Simulation summary

DFT-PBEsol predicts that CoCuTa (space group Cmcm) has an electronic DOS in a window of about ±0.4 eV centered on the Fermi energy of 1.199 states/eV per atom, a spin polarization around the Fermi energy of -3.28 % and a largest on-site spin moment of 0.713 μ_B.
DFT-PBEsol predicts that filled skutterudite Fe$_4$LaSb$_{12}$ has an electronic DOS in a window of about ±0.4 eV centered on the Fermi energy of 0.357 states/eV per atom, a spin polarization around the Fermi energy of -33.11 % and a largest on-site spin moment of 0.243 μ_B.
DFT (LDA) predicts that Au$_4$Cu$_3$PdSn$_4$ (space group C2/m) (-3.6% uniaxial strain along [001], other dimensions held) has an electronic DOS in a window of about ±0.4 eV centered on the Fermi energy of 0.309 states/eV per atom and a uniaxial stress (+ tensile, − compressive) of -7.691 GPa.
DFT-PBEsol gives Co3NiSi8 (space group Cmmm) (+2% uniaxial strain along [010], other dimensions held) an electronic DOS in a window of about ±0.4 eV centered on the Fermi energy of 0.267 states/eV per atom, a strain energy of 3.827 meV per atom and a uniaxial stress (+ tensile, − compressive) of 4.835 GPa.
DFT-PBE gives HfNbIr2O8 (space group C2/m) (-1% uniaxial strain along [001]) an electronic DOS in a window of about ±0.4 eV centered on the Fermi energy of 0.305 states/eV per atom, a strain energy of 0.363 meV per atom and a uniaxial stress (+ tensile, − compressive) of -0.902 GPa.
DFT (r2SCAN) gives Cr$_2$Hf$_4$N$_7$V (space group C2/m) an electronic DOS in a window of about ±0.4 eV centered on the Fermi energy of 0.276 states/eV per atom, a spin polarization around the Fermi energy of 19.54 % and a largest on-site spin moment of 2.524 μ_B.
DFT-PBEsol predicts that HfNbSi$_8$Ti$_2$ (space group Pm) has an electronic DOS in a window of about ±0.4 eV centered on the Fermi energy of 0.368 states/eV per atom.
DFT (LDA) gives Nb$_3$S$_7$SeW (space group P3m1) (remark: doubtful) an electronic DOS in a window of about ±0.4 eV centered on the Fermi energy of 0.536 states/eV per atom.
DFT-PBEsol predicts that Al$_8$Cu$_2$PtRu (space group C2) (+0.5% biaxial strain in the (001) plane) has an electronic DOS in a window of about ±0.4 eV centered on the Fermi energy of 0.452 states/eV per atom.
DFT-PBE gives Fe3SSe2 (space group P-3m1) an electronic DOS in a window of about ±0.4 eV centered on the Fermi energy of 1.095 states/eV per atom, a spin polarization around the Fermi energy of -47.50 %, a largest on-site spin moment of 2.945 μ_B and a relative energy E$_{rel}$ (reference: P$\bar{6}$m2 ordering) of -1.197 meV per atom.
DFT (r2SCAN) gives O$_4$TiV (space group Pmc2$_1$) an electronic DOS in a window of about ±0.4 eV centered on the Fermi energy of 0.130 states/eV per atom, a spin polarization around the Fermi energy of 96.21 % and a largest on-site spin moment of 0.777 μ_B.
DFT-PBE gives Si$_8$V$_3$Zr (space group C222) an electronic DOS in a window of about ±0.4 eV centered on the Fermi energy of 0.414 states/eV per atom.
DFT-PBE gives B$_{12}$LaPb (space group P4/mmm) (+1% biaxial strain in the (001) plane) an electronic DOS in a window of about ±0.4 eV centered on the Fermi energy of 0.084 states/eV per atom.
TPSS predicts that IrRh (space group P4/mmm) has an electronic DOS in a window of about ±0.4 eV centered on the Fermi energy of 1.166 states/eV per atom.
PW91 predicts that Mo6SbSe8 (space group R-3) has an electronic DOS in a window of about ±0.4 eV centered on the Fermi energy of 0.404 states/eV per atom.
DFT-PBE gives Ag$_5$CuSn$_2$ (space group Pm) (+2% uniaxial strain along [010]) an electronic DOS in a window of about ±0.4 eV centered on the Fermi energy of 0.270 states/eV per atom.
DFT (r2SCAN) predicts that BaCr$_2$HfO$_7$ (space group Imma) has an electronic DOS in a window of about ±0.4 eV centered on the Fermi energy of 0.234 states/eV per atom, a spin polarization around the Fermi energy of 100 % and a largest on-site spin moment of 1.979 μ_B.
DFT-PBEsol gives B$_4$CrMo (space group P6/mmm) (+1.5% uniaxial strain along [1-100]) an electronic DOS in a window of about ±0.4 eV centered on the Fermi energy of 0.481 states/eV per atom and a largest on-site spin moment of 1.744 μ_B.
DFT-PBE gives cobalt chromite (space group Fd$\bar{3}$m) (remark: doubtful: a missing or small moment may come from starting with too little spin, or none) an electronic DOS in a window of about ±0.4 eV centered on the Fermi energy of 1.144 states/eV per atom.
DFT (LDA) gives O$_4$TaV (space group I4$_1$md) (-1% biaxial strain in the (001) plane) an electronic DOS in a window of about ±0.4 eV centered on the Fermi energy of 0.384 states/eV per atom, a spin polarization around the Fermi energy of 86.54 % and a largest on-site spin moment of 1.696 μ_B.
DFT-PBEsol gives Sn3C5Si4 (space group P3m1) an electronic DOS in a window of about ±0.4 eV centered on the Fermi energy of 0.286 states/eV per atom.
WC gives tin (space group Pmmn) an electronic DOS in a window of about ±0.4 eV centered on the Fermi energy of 0.550 states/eV per atom.
DFT (LDA) gives CoFe (space group C2/c) an electronic DOS in a window of about ±0.4 eV centered on the Fermi energy of 0.729 states/eV per atom, a spin polarization around the Fermi energy of -59.06 % and a largest on-site spin moment of 2.771 μ_B. In experiments on Fe0.5Co0.5 (alloy), the ordered moment is 2.9 μB (for Fe, neutron diffraction).
r2SCAN+D3(BJ) predicts that HfTa$_2$Te$_8$Zr (space group P2/m) (-2.4% uniaxial strain along [010]) has an electronic DOS in a window of about ±0.4 eV centered on the Fermi energy of 0.423 states/eV per atom, a strain energy of 3.559 meV per atom and a uniaxial stress (+ tensile, − compressive) of -1.806 GPa.
DFT (LDA) gives HfZrTa2Se8 (space group P2/m) an electronic DOS in a window of about ±0.4 eV centered on the Fermi energy of 0.378 states/eV per atom.
DFT (LDA) predicts that Si$_3$Sn (space group P3m1) (at 1.5 GPa) has an electronic DOS in a window of about ±0.4 eV centered on the Fermi energy of 0.137 states/eV per atom.
DFT (r2SCAN) predicts that CaMn$_2$P$_2$ (space group P$\bar{3}$m1) (no spin) has an electronic DOS in a window of about ±0.4 eV centered on the Fermi energy of 1.044 states/eV per atom.
r2SCAN+rVV10 gives Al$_2$I$_2$P$_2$Zn (space group R3m) (at 4 GPa) an electronic DOS in a window of about ±0.4 eV centered on the Fermi energy of 0.341 states/eV per atom.
DFT-PBEsol predicts that MoS$_8$TaV$_2$ (space group P$\bar{6}$m2) (+0.75% biaxial strain in the (0001) plane) has an electronic DOS in a window of about ±0.4 eV centered on the Fermi energy of 0.417 states/eV per atom, a spin polarization around the Fermi energy of -17.43 % and a largest on-site spin moment of 0.955 μ_B.
DFT-PBEsol predicts that Ag$_9$AuIn$_2$ (space group P4/mmm) (remark: doubtful) has an electronic DOS in a window of about ±0.4 eV centered on the Fermi energy of 0.254 states/eV per atom.
rSCAN predicts that Nb$_2$S$_5$Se$_2$TeW$_2$ (space group Pm) (+3.38% shear strain between [010] and [100]) has an electronic DOS in a window of about ±0.4 eV centered on the Fermi energy of 0.316 states/eV per atom.
DFT (r2SCAN) gives CuLi$_2$Mn$_3$O$_8$ (space group R$\bar{3}$m) an electronic DOS in a window of about ±0.4 eV centered on the Fermi energy of 0.176 states/eV per atom, a spin polarization around the Fermi energy of -88.44 % and a largest on-site spin moment of 2.505 μ_B.